First-principles data

[LAK on r2SCAN geometries] sodium-doped CdTe (F-43m) with a dopant concentration of 9.0×10²⁰ atoms/cm³ (6.25% of the cadmium replaced), regular array of uncharged dopant atoms, r2SCAN+rVV10-optimized cell of the undoped host, spin-orbit effects omitted (remark: not checked against measurements): ratio of doped to pristine band group velocity at the Fermi level, with supercell folding corrected for = 0.90, unfolded-band spectral weight at k_F = 89 %, Na character of the band at the Fermi surface = 0.2 %, wavefunction weight of the undoped band on the replaced atom at k_F = 1.1 %
[HSE06 on r2SCAN geometries] heavily thallium-doped 3C-SiC (F-43m, doping concentration 1.5×10²¹ cm⁻³, 3.12% C-site substitution), periodic array of neutral dopants, at the undoped r2SCAN lattice, no spin-orbit coupling (remark: not checked against measurements): normalized valence-band group velocity (to the undoped band), corrected for dopant-superlattice folding, at the one-hole-per-dopant level = 0.94, Bloch character retained by the unfolded valence band at the energy to which one hole per dopant would empty it = 69 %, Tl orbital weight in the valence band at E_F for one hole per dopant = 0.8 %, undoped valence-band weight on the to-be-substituted atom at E_F for a hole density equal to the dopant density = 2.3 %
[HSE06 on r2SCAN geometries] GaAs (F-43m) at 6.25% Y occupancy of the Ga site (1.4×10²¹ Y atoms per cm³), periodic charge-neutral doping, pristine r2SCAN lattice constants, SOC not included (remark: not checked against measurements): folding-corrected conduction band slope dE/dk relative to the undoped band's, at the energy one electron per dopant would fill up to = 0.93, fraction of spectral weight remaining in the unfolded conduction band at the one-electron-per-dopant filling level = 78 %, projection of the conduction band onto Y atoms at the Fermi energy for one electron per dopant atom = 12 %, projected weight of the undoped conduction band on the atom to be replaced, at the level one electron per dopant would reach = 3.9 %
[r2SCAN] C2/m β-Ga2O3 with 4.17% As-for-Ga substitution (1.6×10²¹ dopants per cm³), neutral dopants periodically arranged on C_s sites with 6-fold oxygen coordination, undoped lattice constants from r2SCAN, SOC omitted (remark: not checked against measurements; another form is close in energy, and other methods may prefer it): folding-corrected conduction band slope dE/dk relative to the undoped band's, at the energy one electron per dopant would fill up to = 0.95, fraction of spectral weight remaining in the unfolded conduction band at the one-electron-per-dopant filling level = 88 %, projection of the conduction band onto As atoms at the Fermi energy for one electron per dopant atom = 1.9 %, projected weight of the undoped conduction band on the atom to be replaced, at the level one electron per dopant would reach = 2.0 %
[TASK on r2SCAN geometries] BP (F-43m) at 3.12% Si occupancy of the B site (1.3×10²¹ Si atoms per cm³), periodic charge-neutral doping, pristine r2SCAN lattice constants, SOC not included (remark: not checked against measurements): ratio of doped to pristine band group velocity at the Fermi level, with supercell folding corrected for = 0.98, unfolded-band spectral weight at k_F = 97 %, Si character of the band at the Fermi surface = 3.4 %, wavefunction weight of the undoped band on the replaced atom at k_F = 1.2 %
[LAK on r2SCAN geometries] InGaZnO4 (R3m) with Re on 11.1% of the Ga sites (1.4×10²¹ cm⁻³), crystal with Ga and Zn in separate layers, periodic array of neutral dopants, at the undoped r2SCAN lattice, site symmetry m, no spin-orbit coupling (remark: not checked against measurements; another form is close in energy, and other methods may prefer it): folding-corrected conduction band slope dE/dk relative to the undoped band's, at the energy one electron per dopant would fill up to = 0.96, fraction of spectral weight remaining in the unfolded conduction band at the one-electron-per-dopant filling level = 94 %, projection of the conduction band onto Re atoms at the Fermi energy for one electron per dopant atom = 3.7 %, projected weight of the undoped conduction band on the atom to be replaced, at the level one electron per dopant would reach = 1.9 %
[r2SCAN] Zn2SnO4 (P4122) with 12.5% of the Sn sites occupied by Ge (1.5×10²¹ cm⁻³), periodic charge-neutral doping, pristine r2SCAN lattice constants, SOC not included (remark: not checked against measurements): folding-corrected conduction band slope dE/dk relative to the undoped band's, at the energy one electron per dopant would fill up to = 1, fraction of spectral weight remaining in the unfolded conduction band at the one-electron-per-dopant filling level = 99 %, projection of the conduction band onto Ge atoms at the Fermi energy for one electron per dopant atom = 2.0 %, projected weight of the undoped conduction band on the atom to be replaced, at the level one electron per dopant would reach = 2.7 %
[HSE06 on r2SCAN geometries] sulfur-doped AlP (F-43m) with a dopant concentration of 7.6×10²⁰ atoms/cm³ (3.12% of the phosphorus replaced), periodic charge-neutral doping, pristine r2SCAN lattice constants, SOC not included (remark: not checked against measurements): ratio of doped to pristine band group velocity at the Fermi level, with supercell folding corrected for = 1.01, unfolded-band spectral weight at k_F = 92 %, S character of the band at the Fermi surface = 3.1 %, wavefunction weight of the undoped band on the replaced atom at k_F = 1.4 %
[TASK on r2SCAN geometries] silicon-doped Ga2O3 in the α (R-3c) phase (Si on 6.25% of Ga sites, 2.6×10²¹ Si atoms per cm³), periodic charge-neutral doping, pristine r2SCAN lattice constants, SOC not included (remark: not checked against measurements): ratio of doped to pristine band group velocity at the Fermi level, with supercell folding corrected for = 0.98, unfolded-band spectral weight at k_F = 96 %, Si character of the band at the Fermi surface = 1.2 %, wavefunction weight of the undoped band on the replaced atom at k_F = 3.3 %
[r2SCAN] InP (F-43m) at 6.25% As occupancy of the P site (1.2×10²¹ As atoms per cm³), regular array of uncharged dopant atoms, r2SCAN+rVV10-optimized cell of the undoped host, spin-orbit effects omitted (remark: not checked against measurements): folding-corrected conduction band slope dE/dk relative to the undoped band's, at the energy one electron per dopant would fill up to = 1.01, fraction of spectral weight remaining in the unfolded conduction band at the one-electron-per-dopant filling level = 99 %, projection of the conduction band onto As atoms at the Fermi energy for one electron per dopant atom = 2.1 %, projected weight of the undoped conduction band on the atom to be replaced, at the level one electron per dopant would reach = 2.6 %
[HSE06 on r2SCAN geometries] InP (F-43m) at 6.25% Y occupancy of the In site (1.2×10²¹ Y atoms per cm³), regular array of uncharged dopant atoms, r2SCAN+rVV10-optimized cell of the undoped host, spin-orbit effects omitted (remark: not checked against measurements): folding-corrected conduction band slope dE/dk relative to the undoped band's, at the energy one electron per dopant would fill up to = 0.96, fraction of spectral weight remaining in the unfolded conduction band at the one-electron-per-dopant filling level = 79 %, projection of the conduction band onto Y atoms at the Fermi energy for one electron per dopant atom = 4.7 %, projected weight of the undoped conduction band on the atom to be replaced, at the level one electron per dopant would reach = 3.5 %
[HSE06 on r2SCAN geometries] wurtzite CdSe (P63mc) with I on 6.25% of the Se sites (1.1×10²¹ cm⁻³), periodic array of neutral dopants, at the undoped r2SCAN+rVV10 lattice, no spin-orbit coupling (remark: not checked against measurements): ratio of doped to pristine band group velocity at the Fermi level, with supercell folding corrected for = 1.01, unfolded-band spectral weight at k_F = 95 %, I character of the band at the Fermi surface = 2.5 %, wavefunction weight of the undoped band on the replaced atom at k_F = 3.4 %